First-principles data

| compound | system | functional | remark | result |
|---|---|---|---|---|
| short-circuited CoSi₂(111)/wz-Al₀.₇₅Sc₀.₂₅N(0001)/CoSi₂(111) heterostructure with each electrode terminated by its Si plane | 8 cation planes thick, ordered alloy with zigzag chains of the rarer cation, fluorite-type CoSi2 strained to fit the film, abrupt single-domain model, planes counted from the interface that the polarization points away from | r2SCAN+rVV10 | not checked against measurements; an electrode reconstructed | mean cation Bader charge in cation plane 7 2.27 e; mean cation Bader charge in cation plane 8 2.19 e |
| a shorted capacitor of wurtzite Al0.67Sc0.33N (0001) between Al(001) electrodes | 8 cation planes thick, ordered alloy with zigzag chains of the rarer cation, fcc Al strained to fit the film, abrupt single-domain model, planes counted from the interface that the polarization points away from | r2SCAN+rVV10 | not checked against measurements; an electrode reconstructed | mean cation Bader charge in cation plane 7 2.22 e; mean cation Bader charge in cation plane 8 2.05 e |
| W/o-Hf₀.₅Zr₀.₅O₂/W stack in short circuit ((001)-oriented Pca2_1 film, (110)-oriented metal) | 8 cation planes thick, ordered alloy, bcc W strained to fit the film, single domain, polarization counted from cubic fluorite, with Si in place of all the outermost cations at its top interface, polarized toward the top interface, planes counted from the interface that the polarization points away from | r2SCAN+rVV10 | not checked against measurements | mean cation Bader charge in cation plane 7 2.67 e; mean cation Bader charge in cation plane 8 2.18 e |
| a shorted capacitor of wurtzite AlN (0001) between Mo-ended MoN(0001) electrodes | 8 cation planes thick, NiAs-type MoN strained to fit the film, abrupt single-domain model, planes counted from the interface that the polarization points away from | r2SCAN+rVV10 | not checked against measurements | mean cation Bader charge in cation plane 7 2.40 e; mean cation Bader charge in cation plane 8 2.14 e |
| short-circuited metal-insulator-metal stack of hexagonal wurtzite AlN(0001) with MoO₂-terminated SrMoO₃(001) on both sides | 8 cation planes thick, cubic perovskite SrMoO3 strained to fit the film, single domain, planes counted from the interface that the polarization points away from | r2SCAN+rVV10 | not checked against measurements; an electrode reconstructed; an interface reacted | mean cation Bader charge in cation plane 7 2.39 e; mean cation Bader charge in cation plane 8 2.37 e |
| tetragonal P4mm BaTiO₃(001) ferroelectric capacitor with Pd(001) electrodes under short-circuit boundary conditions | 17 cation planes thick, ending in BaO, fcc Pd strained to fit the film, abrupt single-domain model, planes counted from the interface that the polarization points away from | r2SCAN+rVV10 | not checked against measurements | mean cation Bader charge in cation plane 7 1.56 e; mean cation Bader charge in cation plane 8 2.29 e; mean cation Bader charge in cation plane 9 1.56 e; mean cation Bader charge in cation plane 10 2.29 e; mean cation Bader charge in cation plane 11 1.56 e; mean cation Bader charge in cation plane 12 2.29 e |
| Ta/o-HfO₂/Ta stack in short circuit ((001)-oriented Pca2_1 film, (110)-oriented metal) | 8 cation planes thick, bcc Ta strained to fit the film, abrupt single-domain model, polarization counted from cubic fluorite, planes counted from the interface that the polarization points away from | r2SCAN+rVV10 | not checked against measurements | mean cation Bader charge in cation plane 7 2.65 e; mean cation Bader charge in cation plane 8 2.21 e |
| shorted Al₀.₆₇Sc₀.₃₃N thin-film capacitor (wurtzite structure, (0001) orientation) with TiB₂(0001) electrodes terminated by titanium | 8 cation planes thick, ordered alloy with zigzag chains of the rarer cation, AlB2-type TiB2 strained to fit the film, abrupt single-domain model, planes counted from the interface that the polarization points away from | r2SCAN+rVV10 | not checked against measurements; the electrode is strained by up to 6.8% | mean cation Bader charge in cation plane 7 2.22 e; mean cation Bader charge in cation plane 8 1.68 e |
| a shorted capacitor of polar (Pca21) HfO2 (001) between RuAl(110) electrodes | 8 cation planes thick, CsCl-type RuAl strained to fit the film, abrupt single-domain model, polarization counted from cubic fluorite, planes counted from the interface that the polarization points away from | r2SCAN+rVV10 | not checked against measurements | mean cation Bader charge in cation plane 7 2.65 e; mean cation Bader charge in cation plane 8 2.34 e |
| Pca21 ZrO₂(001) capacitor with NiO₂-terminated LaNiO₃(001) electrodes under short-circuit boundary conditions | 8 cation planes thick, cubic perovskite LaNiO3 strained to fit the film, abrupt single-domain model, polarization counted from cubic fluorite, planes counted from the interface that the polarization points away from | r2SCAN+rVV10 | not checked against measurements; the electrode is strained by up to 5.7%; an electrode reconstructed | mean cation Bader charge in cation plane 7 2.69 e; mean cation Bader charge in cation plane 8 2.67 e |
| Mo/o-Hf₀.₅Zr₀.₅O₂/Mo stack in short circuit ((001)-oriented Pca2_1 film, (110)-oriented metal) | 8 cation planes thick, ordered alloy, bcc Mo strained to fit the film, abrupt single-domain model, polarization counted from cubic fluorite, with 1/2 O removed and 1/2 N added for each outermost cation at its top interface, polarized away from the top interface, planes counted from the interface that the polarization points away from | r2SCAN+rVV10 | not checked against measurements | mean cation Bader charge in cation plane 7 2.66 e; mean cation Bader charge in cation plane 8 2.26 e |
| shorted ferroelectric capacitor with P4mm PbTiO₃(001) meeting the terminal Ni plane of NiAl(001) at both interfaces | abrupt interfaces, CsCl-type NiAl strained to match a single-domain, TiO₂-terminated film of 17 cation planes, numbered from the film face carrying negative bound charge | r2SCAN+rVV10 | not checked against measurements | mean cation Bader charge in cation plane 7 2.30 e; mean cation Bader charge in cation plane 8 1.43 e; mean cation Bader charge in cation plane 9 2.30 e; mean cation Bader charge in cation plane 10 1.43 e; mean cation Bader charge in cation plane 11 2.30 e; mean cation Bader charge in cation plane 12 1.43 e |